Calculated properties

* VW2Ir9 (P4/mmm): r2SCAN meta-GGA net magnetic moment 0.07 μB per atom
* ordered Fe3Ga0.5Al0.5 (Cmmm): r2SCAN meta-GGA net magnetic moment 1.81 μB per atom
* ScMgAgIn (F-43m): r2SCAN meta-GGA permittivity at 633 nm (ε1) -1.6, permittivity at 633 nm (ε2) 13
* Ag2AuZn8 (C2/m): r2SCAN meta-GGA volume 16.1 Å³ per atom
* BaDy2S4 (Pnma): r²SCAN+rVV10 mean Bader basin volume (Ba) 25.6 Å³, mean Bader basin volume (Dy) 15.7 Å³, mean Bader basin volume (S) 30.1 Å³
* KIn3Cl6 (P21/c): r²SCAN+rVV10 mean Bader basin volume (K) 21.1 Å³, mean Bader basin volume (In) 24.9 Å³, mean Bader basin volume (Cl) 31.9 Å³
* MgMn4O8 (Pc): r²SCAN+U magnetisation 0.24 T
* Sc2BiS (R3m): r2SCAN meta-GGA states at the Fermi level 0.74 per eV per atom
* YPd2Ga (R-3m): r2SCAN meta-GGA unscreened plasma energy of free electrons 6.34 eV, least unscreened plasma energy over polarisations 4.60 eV, lowest plasmon 12.31 eV, plasmonic quality −ε1/ε2 at 633 nm 0.32, sunlight absorbed by an opaque piece 35 %, daylight through a 10 nm film 40 %
* K6InSn2 (R-3m): r2SCAN meta-GGA electrons per atom (filled shells, K 3p) 6.0, band centre from the Fermi level (filled shells, K 3p) -16.05 eV, electrons per atom (filled shells, In 5s) 1.3, band centre from the Fermi level (filled shells, In 5s) -5.75 eV, electrons per atom (filled shells, In 5p) 2.4, band centre from the Fermi level (filled shells, In 5p) -2.26 eV
* Na4CuMo3O12 (P-1): HSE06 hybrid DFT calculated band gap 3.98 eV
* C17H20O (Cc): r2SCAN meta-GGA r2SCAN gap without the coupling 3.61 eV
* CrPd6Cu (P4/mmm): r2SCAN meta-GGA log moment slope with log volume 0.66, hydrostatic bulk modulus 172 GPa
* La7Ir3 (P63mc): r2SCAN meta-GGA bulk modulus 50 GPa
* Fr2NaLuI6 (Fm-3m): r²SCAN+rVV10 volume 43.7 Å³ per atom
* potassium cyanide (Cc): r2SCAN meta-GGA nearest neighbours (C–N) 1.17 Å, nearest neighbours (K–N) 2.84 Å